Computed values

Q: What does DFT-r2SCAN give for the Sc-Pt-Au compound Sc4PtAu3 (Pmm2)?
A: The mean Bader basin volume (Sc) is 11.1 Å³, the mean Bader basin volume (Pt) is 28.1 Å³ and the mean Bader basin volume (Au) is 28.1 Å³.

Q: What does DFT-r2SCAN give for the barium ruthenium rhenium oxide Ba4RuRe2O12 (R-3m)?
A: The mean Bader basin volume (Ba) is 21.1 Å³, the mean Bader basin volume (Ru) is 11.9 Å³, the mean Bader basin volume (Re) is 8.8 Å³ and the mean Bader basin volume (O) is 12.1 Å³.

Q: What does DFT-r2SCAN give for the Sr-Ni-In compound SrNi4In6 (I-42m)?
A: The mean Bader basin volume (Sr) is 18.5 Å³, the mean Bader basin volume (Ni) is 15.3 Å³ and the mean Bader basin volume (In) is 22.8 Å³.

Task: estimate the DFT-r2SCAN result for Hf3O3N2 (Cm).
Answer: mean Bader basin volume (Hf) 10.8 Å³, mean Bader basin volume (O) 15.4 Å³ and mean Bader basin volume (N) 16.6 Å³

Q: What does DFT-r2SCAN give for La4NiAl12 (Im-3m)?
A: The mean Bader basin volume (La) is 22.4 Å³, the mean Bader basin volume (Ni) is 24.6 Å³ and the mean Bader basin volume (Al) is 19.8 Å³.

Q: What does DFT-r2SCAN give for the strontium rhodium oxide Sr3Rh2O6 (R-3c)?
A: The mean Bader basin volume (Sr) is 15.8 Å³, the mean Bader basin volume (Rh) is 13.1 Å³ and the mean Bader basin volume (O) is 12.4 Å³.

Task: estimate the DFT-r2SCAN result for the scandium zirconium gallium carbide ScZr2GaC (P4/mmm).
Answer: mean Bader basin volume (Sc) 11.4 Å³, mean Bader basin volume (Zr) 16.3 Å³, mean Bader basin volume (Ga) 30.7 Å³ and mean Bader basin volume (C) 15.3 Å³

Q: What does DFT-r2SCAN give for Y4Ni2Ag5 (P2/m)?
A: The mean Bader basin volume (Y) is 16.1 Å³, the mean Bader basin volume (Ni) is 19.2 Å³ and the mean Bader basin volume (Ag) is 25.9 Å³.